Computed values

According to r2SCAN ΔSCF on r2SCAN+rVV10 geometries, a C atom (bonded to 3 H and Al; one of 2 alike) of intact adsorbed AlMe2(OiPr) on bare Ge(100), with buckled dimers (p(2×2)) (coverage 0.78 per nm²) (remark: not checked against measurements) has a ΔEB(C 1s) relative to gaseous Me2AlOiPr (reference C bound to 3 H and Al) of -1.60 eV, an initial-state part of the C 1s shift (relative to C bonded to 3 H and Al in gaseous AlMe2(OiPr)) of 0.04 eV and a final-state (screening) part of the C 1s shift relative to C bonded to 3 H and Al in gaseous AlMe2(OiPr) of -1.64 eV.

According to transition-state theory with Eckart tunneling on ωB97M-V//ωB97X-D3(BJ), the gas-phase abstraction process Al(CH₃CH(CH₃)O)(CH₃)₂ + CF₃ → Al(CH₃CH(CH₂)O)(CH₃)₂ + CHF₃ has a log10 k at 100 °C (high-pressure limit, k in cm³ molecule⁻¹ s⁻¹) of -18.1, a log10 k at 200 °C (high-pressure limit, k in cm³ molecule⁻¹ s⁻¹) of -17.6, a log10 k at 300 °C (high-pressure limit, k in cm³ molecule⁻¹ s⁻¹) of -17.2 and a log10 k at 400 °C (high-pressure limit, k in cm³ molecule⁻¹ s⁻¹) of -16.9.

At the r2SCAN on HSE06 geometries level, a Pd substitutional on Ti in rutile titanium dioxide in P4₂/mnm, No. 136 (q = +1, S = 1/2, approximately C1 symmetry) (remark: a lower, rearranged state exists) shows a total spin population on the O atoms of 0.95 electrons, a total spin population on the Pd atoms of 0.13 electrons and a total spin population on the Ti atoms of -0.08 electrons.

According to HSE06, an N vacancy with added H near the Si₃N₄/Si(001) interface (in the amorphous Si₃N₄, 0.3 Å away from interface 1) (remark: one site in one model; the passivant doesn't stay bonded at the defect) has a total spin magnetic moment (q = +2) of 0.00 μ_B, a shortest bond distance from the H atom, to a neighbouring N, charge state +2 of 1.026 angstrom and an IAO partial charge on H (charge state +2) of 0.29 e.

According to r2SCAN with a full core hole, an O atom (neighbours Ga at 1.80 Å (which has 4 O), Zn at 1.89 Å (4 O), In at 2.05 Å (5 O)) in a-InGaZnO (In:Ga:Zn = 1:2:1) (1 eV broadening applied, energies calibrated with the experimental ZnO peak, for defect-free quenched realization 5 after reorganising to a lower-energy structure) (remark: such values missed their lab check; a learned potential made the glass) has a leading-edge position of the O K-edge XAS at σ_abs = 0.25 Mb of 532.05 eV, a center of mass of the O K-edge XAS spectrum between 528 and 548 eV of 538.84 eV, a position of the 1st of 2 absorption peaks at the O K edge of 534.7 eV and an energy position of oxygen K-edge XANES peak 2 of 2 of 538.9 eV.

At the r²SCAN level, an O atom (bonded to 3 Ga at 1.85 to 1.89 Å) (the 2nd highest in coupling of 4 such) in amorphous Ga-Zn oxide (Ga:Zn = 5:1) (defect-free, quenched sample 8) (remark: such values missed their lab check; a learned potential made the glass) shows a ¹⁷O quadrupolar coupling constant C_Q of 5.77 MHz and an asymmetry parameter of the nuclear quadrupole interaction of 0.32.

At the HSE06 level, a vanadium substitutional on Ga in ZB gallium arsenide (charge -1, spin 3/2, about C3v symmetry, nucleus: As with 3 Ga at 2.42 Å and 1 V at 2.50 Å, 2.5 Å from the atom with the most spin) shows a ⁷⁵As nuclear quadrupole coupling constant of -120 MHz, a nuclear quadrupole coupling asymmetry η of 0.00, a Voronoi spin population of the atom of -0.008 electrons, a s-orbital spin population in the atom's PAW sphere of -0.004 electrons, a site-projected net spin of p character (PAW sphere) of -0.030 electrons and a d contribution to the site's PAW-sphere spin magnetisation of 0.005 electrons.

At the optB88-vdW//rev-vdW-DF2 level, bond cleavage in adsorbed SiHI₃ yielding SiHI₂* + I* on the Mo/Si termination of tetragonal MoSi₂(110) (remark: the same calculation in rev-vdW-DF2 missed its lab check; it probably has a faster way to split; further bonds break past the saddle) shows an activation energy from the adsorbed reactant of 0.31 eV and a transition-state energy referenced to the vapour-phase reactant of -2.76 eV.

At the r2SCAN on HSE06 geometries level, a Ru substitutional on Ge in argutite (germanium dioxide) (charge 0, spin 1, about D2h symmetry, nucleus: Ru with 6 O at 1.95 Å, part of the defect and with the most spin) (remark: not checked against measurements) shows a ¹⁰¹Ru quadrupole coupling constant CQ of 204 MHz.

At the TASK level, interstitial N near the interface of SiO2 on Si3N4 (1.1 Å into the amorphous SiO2 from interface 2, bonded to 1 N + 1 Si at charge +1, bonded to 3 Si at charge -3) (remark: one site in one model; shallow levels aren't counted; includes a wider rearrangement of the stack; the defect moves or rebonds away from this site) shows an equilibrium charge state for EF = E_VBM of a-Si₃N₄ of -1 e and a thermodynamically stable charge state for EF at the a-Si₃N₄ CBM of -3 e.

At the rev-vdW-DF2 level, the reaction Rh(MeCp)(chd)* + H* → Rh(chd)* + MeCpH* on Rh(211) precovered with 11.2 H per nm² (1.78 nm² cell, MeCpH: 1-methylcyclopentadiene, chd: 1,3-cyclohexadiene) (remark: this method missed its lab check on clean surfaces' barriers; an adsorbate's ring lies on the surface, and has nearly left its metal; the barrier may be too low, as DFT didn't follow the whole path; only an estimate, as no saddle converged) shows an activation energy relative to the separately adsorbed reactants of 1.09 eV.

According to ωB97M-V//ωB97X-D3(BJ), gaseous MoCl5(NiPr2) (name: pentachloro(diisopropylamido)molybdenum) (remark: not checked against measurements; spin-contaminated) has a vertical EA of 3.79 eV, an adiabatic electron affinity EA_ad of 4.34 eV and a vertical photodetachment energy of the anion of 4.65 eV.

At the r²SCAN level, a W substitutional on Al in zinc-blende aluminum antimonide (q = +1, spin state 2S = 2) shows a W off-centering distance d_off of 0.01 angstrom.

According to r²SCAN, Zr (zirconium) in P6₃/mmc, No. 194 (under uniaxial tension along [21̄1̄0], all other stress components relaxed) has an E_strain at tensile strain ε = 6.2% of 24.5 meV atom⁻¹ and an E_strain at tensile strain ε = 7.5% of 31.0 meV atom⁻¹.

At the RPBE on r2SCAN+rVV10 geometries level, the VN/o-Hf₀.₅Zr₀.₅O₂/VN stack in short circuit ((001)-oriented Pca2_1 film, N-terminated (111) electrodes) (8 cation layers, ordered alloy, rock-salt VN strained to match the film, abrupt interfaces, single domain, polarization referenced to cubic fluorite) (remark: the same calculation in r2SCAN+rVV10 missed its lab check; an electrode reconstructed; sensitive to spin; includes any change in the interface's bonding) shows a change in electron Schottky barrier height on polarization reversal (P away from minus toward the electrode) of -1.43 eV.

At the r2SCAN molecular dynamics level, the recoil ejection of F from the surface of initially bare MgO(100), then modified (O replaced by 2 F: 2.8 per nm²) (kick along the outward normal to the F atom, which has 4 F-Mg bonds to the surface and lies 2.01 Å below the highest atom, 1.41 nm² cell at 0 K, one trajectory after a recoil of 17.41 eV) shows a net potential-energy increase ΔEp after 37.01 fs of 7.92 eV, a net potential-energy increase ΔEp after 44.47 fs of 9.05 eV, a net potential-energy increase ΔEp after 53.44 fs of 9.48 eV and a net potential-energy increase ΔEp after 61.58 fs of 9.70 eV.

According to HSE06, the Se-Ni pair (Se_{Si}–Niᵢ) in diamond cubic silicon in Fd3̄m, No. 227 (μ_tot(q = +2) = 0 μB, μ_tot(q = +1) = 1 μB) (remark: such values missed their lab check) has a Franck–Condon energy EFC in final charge state +2, from the ground-state geometry of initial charge state +1 of 0.06 eV, a Huang-Rhys parameter for charge state +2, from the relaxed geometry of charge state +1 of 3.0, an effective vibrational energy ħΩ of the charge +2 state along the +2/+1 configuration coordinate of 19 meV, a Franck–Condon energy EFC in final charge state +1, from the ground-state geometry of initial charge state +2 of 0.05 eV, a Huang-Rhys parameter for charge state +1, from the relaxed geometry of charge state +2 of 3.3 and an effective vibrational energy ħΩ of the charge +1 state along the +2/+1 configuration coordinate of 16 meV.

According to r2SCAN on HSE06 geometries, Nb on Zr's site next to a vacancy of O in monoclinic ZrO2 in P21/c (charge +2, spin 1/2, on the O site with 3 Zr at a mean 2.09 Å, about C1 symmetry, nucleus: Nb with 6 O at 1.93 to 2.24 Å, part of the defect and with the most spin) (remark: not checked against measurements) has a ⁹³Nb NQCC of 74.0 MHz.

According to HSE06-D3(BJ)//r2SCAN+rVV10, the reaction NH3(g) + CH3* → NH2* + CH4(g) (exchange with a surface group; the molecule's H atom bonds to the surface group's C atom, and the rest of the molecule stays on the surface) at a surface Ga atom on otherwise adsorbate-free GaN(101̄0) slab with an applied in-plane strain of −1.5% (H* on an N next to the site, 1.28 nm² cell) (remark: not checked against measurements) has an adsorption energy before reaction (negative if bound) of -1.72 eV, an E(separated products) − E(separated reactants) of -0.40 eV, a pre-desorption reaction energy, from separated reactants to adsorbed products of -0.72 eV and an E_des (product) of 0.32 eV.

At the r2SCAN+rVV10//rev-vdW-DF2 level, SiBr₂Cl₂ adsorbed on Si-terminated ZrSi₂(021) (c < a < b) (remark: the same calculation in rev-vdW-DF2 missed its lab check on binding energies) shows a harmonic Gibbs free energy of adsorption at 10 Pa and 200 °C of 0.84 eV, a harmonic Gibbs free energy of adsorption at 10 Pa and 300 °C of 1.10 eV and a harmonic Gibbs free energy of adsorption at 10 Pa and 400 °C of 1.35 eV.

According to optB88-vdW//rev-vdW-DF2, AlH(CH₃)₂I* dissociating to AlH(CH₃)I* + CH₃* on Al/Cu-terminated θ-CuAl₂ (101) (remark: the same calculation in rev-vdW-DF2 missed its lab check; a bond is so stretched that an adsorbate may be little more than its pieces; the surface itself rearranges; the barrier may be far too high, as the path may not begin at the reactant's lowest pose) has an activation energy from the adsorbed reactant of 0.88 eV.

According to rev-vdW-DF2, the band of the antisymmetric Ru-O stretch of O bonded to C and three Ru (one mode per cell) at the reacting site after the step MeOH → OMe* + H* (MeOH dissociates at a bond to H) on Ru(0001), with a quarter layer of O in hcp hollows (2×2) (1.0 nm² cell) (remark: such values missed their lab check in r2SCAN+rVV10; the product may have lower forms) has a harmonic normal-mode frequency of 358 1/cm.

At the r2SCAN with a full core hole level, an O atom (neighbours Ga at 1.83 Å (which has 4 O), Ga at 2.04 Å (5 O), Ga at 2.06 Å (5 O), Ga at 2.10 Å (5 O)) in amorphous In-Ga oxide (In:Ga = 1:2) (defect-free, quenched sample 8, 1 eV broadening, energy scale calibrated to ZnO's measured peak) (remark: not checked against measurements; a learned potential made the glass) shows an O K-edge absorption cross section at the 1st of 2 peaks of 1.24 Mb and an O K-edge XAS intensity at the top of peak 2 of 2 (as a cross section) of 0.85 Mb.

According to r²SCAN, Cd diffusion via vacancies in Ti₂AlC in P6₃/mmc, No. 194 (occupying the Al lattice site, associated with a missing Al atom) has a transition-state cadmium magnetic moment of 0 μ_B, a saddle-point relaxation volume of 6.3 Å^3, a shortest Cd-Ti interatomic distance at the saddle point of 2.91 angstrom and a shortest Cd-Al interatomic distance at the saddle point of 3.00 angstrom.

According to r2SCAN+rVV10, Hf₀.₂₅Zr₀.₇₅O₂ in the tetragonal P42/nmc structure with Mg replacing 3.12% of the cations, charge-balanced by vacancies on 1.56% of the O sites (zero stress, one Zr₂₄Hf₇MgO₆₃ special quasirandom structure (SQS)) has an effective coordination number of O of 3.4 and an average bond distance of O to its bonded neighbors of 2.150 angstrom.

According to optB86b-vdW, antiparallel CdI₂-type PbCl₂ bilayer, sliding path from AbC AcB stacking to AbC BaC stacking (stacking sequence read from the bottom up, capital letters denote anions) (remark: not checked against measurements) has a lattice constant set equal to that of the freestanding monolayer of 4.286 angstrom, a Δ(V_vac,top − V_vac,bottom) of 151.8 mV, a switchable out-of-plane polarization P_2D (half the absolute change in dipole per area) of 0.672 pC/m, a peak interlayer shear stress τ_max of 356 MPa, a C11 (2D, monolayer) of 16.9 N/m and a C12 (2D, monolayer) of 4.4 N/m.

At the r²SCAN level, a Ga atom (bonded to 4 O; 3.58 Å from the defect) at interstitial H (charge -1; as H on metal; nearest metals Ga at 1.7 Å, Zn at 2.2 Å, In at 2.2 Å, Zn at 2.8 Å and In at 3.1 Å) in a-InGaZnO (In:Ga:Zn = 1:1:2) (remark: not checked against measurements; a learned potential made the glass; usually not the lowest form at this charge; without the cell's charged background, about 0.2 eV higher per unit of positive charge; with the core hole its sign may differ) shows a Ga 1s binding energy shift in the initial-state approximation, relative to the Ga mean in the pristine film of 0.10 eV and a ΔEB(Ga 1s, initial state) with respect to the same site in the defect-free cell of 0.01 eV.

According to RPBE ΔSCF on r2SCAN+rVV10 geometries, an O atom (bonded to H, and to 4 Cu of the surface) of intact adsorbed OH on clean Cu(100) surface (adsorption density 0.99 nm⁻²) has an O 1s core-level binding energy relative to EF (calibrated against one experimental peak) of 531.39 eV.

At the HSE06 on r2SCAN geometries level, a Zn atom (bonded to 4 O; 2.46 Å from the defect) at interstitial H (charge -1; as a hydroxyl; nearest metals Zn at 2.5 Å, Zn at 2.6 Å, Ga at 2.7 Å, In at 2.7 Å and In at 2.8 Å) in amorphous In-Ga-Zn oxide (In:Ga:Zn = 5:1:6) (remark: such values missed their lab check; a learned potential made the glass; it may ionize in a larger cell; metals trap two of the electrons, and in HSE06 such forms are almost never as stable as charge +1; includes a lasting rearrangement of the glass) shows a nuclear quadrupole coupling constant C_Q of ⁶⁷Zn of 30.1 MHz.

At the r2SCAN on r2SCAN+rVV10 geometries level, a C atom (in C6H13O3V; bonded to O and 2 C) of the adsorbed product of the step O-VO(OiPr)2* + H → O-VO(OiPr)(OCMe2)* + H2 (earlier: VO(OiPr)3 binds at O-H and loses OiPr as iPrOH) on α-cristobalite SiO2(101) with 4.9 single silanols per nm² (coverage 0.61 per nm²) (remark: the product may have lower forms) shows an initial-state Bader charge of C (no core hole) of 0.92 e and a ground-state spin moment localized on C of 0.02 μ_B.

According to PBEsol, the band of the symmetric N-H stretch of hydrogen-bonded NH2 bonded to Al (one mode per cell) at the reacting site before the step N-H* + N-Hf(NH2)3* → (N)2Hf(NH2)2* + NH3 (earlier: HfCl4 binds at N-H and loses Cl as HCl, then NH3 replaces the grafted group's Cl with NH2, releasing HCl (three times)) on AlN(101̄0) with 1 ML NH₂ atop surface Al and 1 ML H atop surface N (one per site) (cell area 0.9 nm²) (remark: not checked against measurements; another conformer than in r2SCAN+rVV10; rough, from few k-points) has an in-plane IR intensity per cell (x + y) of 390 km/mol.

At the r²SCAN level, an O atom (bonded to 3 Ga; 3.99 Å from the defect) at interstitial H (charge +1; as a hydroxyl; nearest metals Ga at 2.4 Å, Ga at 2.5 Å, Ga at 2.7 Å, Ga at 3.0 Å and Ga at 3.5 Å) in Ga₂O₃ in the amorphous phase (remark: such values missed their lab check; a learned potential made the glass; includes a lasting rearrangement of the glass) shows a ¹⁷O quadrupolar coupling constant C_Q of 5.52 MHz and an asymmetry parameter of the nuclear quadrupole interaction of 0.21.